Within r2SCAN, a neutral O vacancy (VO) in ScBO3 (space group No. 15) (under oxygen-rich conditions) is found to have an energy of formation of 5.75 eV.
A neutral N vacancy (Vac_N) in V3SiN (space group No. 63) (under nitrogen-rich conditions) was studied in PBEsol, where its energy of formation equals 2.98 eV.
Within r²SCAN+rVV10, a neutral Bi vacancy (VBi) in YBiTe3 (space group No. 160) (under bismuth-rich conditions) is found to have an energy of formation of 2.35 eV.
A neutral N vacancy (VN) in Ca2Fe2N3 (space group No. 12) (under nitrogen-rich conditions) was studied in r2SCAN, where its energy of formation equals 2.05 eV.
A neutral N vacancy (VN) in Zn3MoN4 (space group No. 31) (under nitrogen-rich conditions) was studied in r2SCAN, where its energy of formation equals 2.82 eV.
A neutral Cd vacancy in CuCdAlTe3 (space group Cm) (Cd-rich) was studied in r²SCAN+rVV10, where its energy of formation equals 1.29 eV.
A neutral In vacancy (VIn) in Sr11Ag4In9 (space group No. 65) (under indium-rich conditions) was studied in r2SCAN, where its energy of formation equals 1.48 eV.
Within r2SCAN, a neutral Nb vacancy (VNb) in wolframite-type ScNbO4 (under niobium-rich conditions) is found to have an energy of formation of 15.09 eV.
Within r2SCAN, a neutral Cu vacancy (VCu) in KCu3S2 (space group No. 12) (under copper-rich conditions) is found to have an energy of formation of -0.14 eV.
A neutral Ga vacancy (VGa) in CuGa5Se8 (space group No. 111) (under gallium-rich conditions) was studied in r²SCAN+rVV10, where its energy of formation equals 1.95 eV.
Within r2SCAN, a neutral Bi vacancy (VBi) in sillenite-type Bi12GeO20 (under bismuth-rich conditions) is found to have an energy of formation of 5.51 eV.
Within r2SCAN, a neutral Se vacancy (VSe) in Dy4Se7 (space group No. 7) (under selenium-rich conditions) is found to have an energy of formation of -0.29 eV.
A neutral Pb vacancy (VPb) in Pb5TeS4 (space group No. 166) (under lead-rich conditions) was studied in r²SCAN+rVV10, where its energy of formation equals 1.75 eV.
Within r2SCAN, a neutral Al vacancy in Ti2AlC MAX phase (space group P63/mmc) (Al-rich) is found to have an energy of formation of 3.04 eV.
Within r²SCAN+rVV10, a neutral O vacancy in K2Pb2O3 (space group I213) (O-rich) is found to have an energy of formation of 3.79 eV.
A neutral Te vacancy (VTe) in MgCd2Te3 (space group No. 9) (under tellurium-rich conditions) was studied in r²SCANh, where its energy of formation equals 3.19 eV.
Within r2SCAN, a neutral Pt vacancy in Sr3PtZn2 (space group Pnma) (Pt-rich) is found to have an energy of formation of 2.14 eV.
A neutral Se vacancy (VSe) in BiInSe3 (space group No. 160) (under selenium-rich conditions) was studied in r²SCAN+rVV10, where its energy of formation equals 1.81 eV.
A neutral Ti vacancy in Ti2NiAl3 (space group P63/mmc) (Ti-rich) was studied in r2SCAN, where its energy of formation equals 2.97 eV.
Within r2SCAN, a neutral O vacancy (VO) in Hf3SnO8 (space group No. 3) (under oxygen-rich conditions) is found to have an energy of formation of 4.74 eV.
Within r2SCAN, a neutral N vacancy (VN) in Ca5Ti2N6 (space group No. 15) (under nitrogen-rich conditions) is found to have an energy of formation of 3.49 eV.
A neutral O vacancy (Vac_O) in CuCdVO4 (space group No. 63) (under oxygen-rich conditions) was studied in r2SCAN, where its energy of formation equals 4.17 eV.
Within r²SCAN+rVV10, a neutral monovacancy (VPt) in Pt (space group No. 225) (under platinum-rich conditions) is found to have an energy of formation of 0.74 eV. Experimentally, Pt (fcc, Fm-3m) has a vacancy formation energy of 1.35 eV.
A neutral Fe vacancy (VFe) in Fe4Co3Si3 (space group No. 160) (under iron-rich conditions) was studied in r2SCAN, where its energy of formation equals 0.82 eV.
Within r2SCAN, a neutral O vacancy in YCu2O4 (space group C2/c) (O-rich) is found to have an energy of formation of 2.58 eV.
A neutral Ga vacancy (VGa) in Pd3Cu3Ga2 (space group No. 47) (under gallium-rich conditions) was studied in r2SCAN, where its energy of formation equals 1.71 eV.
A neutral Ag vacancy (VAg) in Y5AgTe4 (space group No. 87) (under silver-rich conditions) was studied in r²SCAN+rVV10, where its energy of formation equals 1.30 eV.
Within r2SCAN, a neutral Ga vacancy in Dy2Au3Ga5 (space group Ibam) (Ga-rich) is found to have an energy of formation of 1.18 eV.
A neutral Al vacancy (VAl) in LaPt2Al3 (space group No. 12) (under aluminum-rich conditions) was studied in r2SCAN, where its energy of formation equals 1.58 eV.
A neutral O vacancy (VO) in beta′-LiNiPO4 (under oxygen-rich conditions) was studied in r²SCAN+U, where its energy of formation equals 5.00 eV.
Within r2SCAN, a neutral Si vacancy in high-temperature clinoenstatite (MgSiO3) (space group C2/c) (Si-rich) is found to have an energy of formation of 12.82 eV.
A neutral Ni vacancy (VNi) in K2NiP2 (space group No. 63) (under nickel-rich conditions) was studied in r²SCANh, where its energy of formation equals 1.53 eV.